First-principles data

Calculations on monoclinic Nd2MgSnO6 (P2_1/c) with HSE06 (on a learned potential's structures, which DFT didn't relax again where its forces were small, with any size correction from that potential's own relaxations, and in HSE06's lattice) yield a HSE06 3D percolation barrier for interstitial H migration of 0.708 eV.
With a search for hops corrected in HSE06 (with a learned potential, which alone relaxed some or all structures), we obtain for GdGaO3 (Pnma) a HSE06 3D percolation barrier for interstitial H migration of 0.565 eV.
With HSE06 (on a learned potential's structures, which DFT didn't relax again where its forces were small, with any size correction from that potential's own relaxations, and in HSE06's lattice), we obtain for tetragonal strontium gallium tantalate (I4/m) (remark: here with no correction for the supercell's size) a HSE06 3D percolation barrier for interstitial H migration of 0.685 eV.
With a search for hops corrected in HSE06 (with a learned potential, which alone relaxed some or all structures), we obtain for Na2Ba6Si4O15 (P21/c) a HSE06 3D percolation barrier for interstitial H migration of 0.876 eV.
Calculations on monoclinic NbVO4 (P2_1/c) with a search for hops corrected in HSE06 (with a learned potential, which alone relaxed some or all structures) yield a HSE06 3D percolation barrier for interstitial H migration of 1.466 eV.
Calculations on Ba8HfTi7O24 (I4mm) with HSE06 (on a learned potential's structures, which DFT didn't relax again where its forces were small, with any size correction from that potential's own relaxations, and in HSE06's lattice) yield a HSE06 3D percolation barrier for interstitial H migration of 0.63 eV.
With HSE06 (on a learned potential's structures, which DFT didn't relax again where its forces were small, with any size correction from that potential's own relaxations, and in HSE06's lattice), we obtain for wolframite-type MgWO4 (P2/c) (ion: H, by: interstitial, directions: 3) a HSE06 3D percolation barrier for interstitial H migration of 1.271 eV.
With HSE06 (on a learned potential's structures, which DFT didn't relax again where its forces were small, with any size correction from that potential's own relaxations, and in HSE06's lattice), we obtain for monoclinic GdY3Fe4O12 (Pm) a HSE06 3D percolation barrier for interstitial H migration of 0.617 eV.
Calculations on lithiowodginite (LiTa3O8) with a search for hops corrected in HSE06 (with a learned potential, which alone relaxed some or all structures) yield a HSE06 3D percolation barrier for interstitial H migration of 1.022 eV.
Calculations on rhombohedral ordered Mg0.5Zn0.5TiO3 (R3) with HSE06 (on a learned potential's structures, which DFT didn't relax again where its forces were small, with any size correction from that potential's own relaxations, and in HSE06's lattice) yield a HSE06 3D percolation barrier for interstitial H migration of 0.681 eV.
With a search for hops corrected in HSE06 (with a learned potential, which alone relaxed some or all structures), we obtain for palmierite-type strontium orthovanadate a HSE06 3D percolation barrier for interstitial H migration of 0.417 eV.
Calculations on orthorhombic MgV4O8 (Imm2) with HSE06 (on a learned potential's structures, which DFT didn't relax again where its forces were small, with any size correction from that potential's own relaxations, and in HSE06's lattice) (remark: here with no correction for the supercell's size) yield a HSE06 3D percolation barrier for interstitial H migration of 1.638 eV.